Simulation summary

Q: What does transition-state theory on rev-vdW-DF2//r2SCAN+rVV10 give for triethylaluminium adsorbed on a full inhibitor layer of butanethiol (bound by BuSH → C4H9S* + ½ H2; 6.1 per nm²), less one molecule per cell, on bare W(110) (1.48 nm² cell, gas at 10 Pa) (remark: not checked against measurements; its electronic state is in doubt; the reference layer relaxed to a lower form; with estimated vibrations)?
A: The log10 θ_mol,eq (fractional, non-reactive) at 250 °C is -9.4.

Q: What does transition-state theory on optB88-vdW//r2SCAN+rVV10 give for bis(ethylcyclopentadienyl)ruthenium adsorbed on a full inhibitor layer of (dimethylamino)trimethylsilane (bound by SiMe3(NMe2) + H* → SiC3H9* + C2H7N; 3.1 per nm²) on hydroxylated monoclinic HfO2(-111), with 2.3 terminal OH and 2.3 bridging OH per nm² (1.31 nm² cell, gas at 10 Pa) (remark: not checked against measurements; crowded by its periodic images; with estimated vibrations)?
A: The log10 θ_mol,eq (fractional, non-reactive) at 250 °C is -6.9.

Task: estimate the transition-state theory on r2SCAN+rVV10 result for dicarbonyl(cyclopentadienyl)(ethyl)ruthenium adsorbed on a full inhibitor layer of bis(dimethylamino)dimethylsilane (bound by SiMe2(NMe2)2 → SiC4H12N* + C2H6N*; 1.1 per nm²), less one molecule per cell, on TiN (100), bare (1.78 nm² slab cell, gas phase at 10 Pa) (remark: not checked against measurements; with estimated vibrations).
Answer: log10 θ_mol,eq (fractional, non-reactive) at 250 °C -4.1

Task: estimate the transition-state theory on r2SCAN+rVV10 result for dimethylbis(methylcyclopentadienyl)hafnium adsorbed on a full inhibitor layer of butanethiol (bound by BuSH → C4H9S* + ½ H2; 5.7 per nm²), less one molecule per cell, on bare Ru(0001) (1.57 nm² cell, gas at 10 Pa) (remark: not checked against measurements; with estimated vibrations).
Answer: log10 θ_mol,eq (fractional, non-reactive) at 250 °C -8.6

Task: estimate the transition-state theory on ωB97M-V//r2SCAN+rVV10 result for (1,3-cyclohexadiene)(methylcyclopentadienyl)iridium adsorbed on a full inhibitor layer of (dimethylamino)trimethylsilane (bound by SiMe3(NMe2) + H* → SiC3H9* + C2H7N; 2.8 per nm²), less one molecule per cell, on a-SiO2 (4.1 OH/nm²) (1.45 nm² slab cell, gas phase at 10 Pa) (remark: not checked against measurements; one patch of a glass that a learned potential made; the slab has a lower form; with estimated vibrations).
Answer: log10 θ_mol,eq (fractional, non-reactive) at 250 °C -7.4

Task: estimate the transition-state theory on rev-vdW-DF2//r2SCAN+rVV10 result for bis(cyclopentadienyl)dimethylhafnium adsorbed on a full inhibitor layer of 3-hexyne (bound by hexyne → C6H9* + ½ H2; 2.7 per nm²), less one molecule per cell, on Cu(111) (clean surface) (1.48 nm² slab cell, gas phase at 10 Pa) (remark: not checked against measurements; with estimated vibrations).
Answer: log10 θ_mol,eq (fractional, non-reactive) at 250 °C -6.5

Task: estimate the transition-state theory on ωB97M-V//r2SCAN+rVV10 result for H2O adsorbed on a full inhibitor layer of 1,2,4-triazole (bound by triazole + NH2* → C2H2N3* + NH3; 3.4 per nm²) on a-Si3N4 slab terminated by NH2 (4.3 nm⁻²) and NH (4.3 nm⁻²) (1.16 nm² slab cell, gas phase at 10 Pa) (remark: r2SCAN+rVV10 missed its lab check on layers' densities and losses; one patch of a glass that a learned potential made; the slab has a lower form).
Answer: log10 θ_mol,eq (fractional, non-reactive) at 250 °C -5.2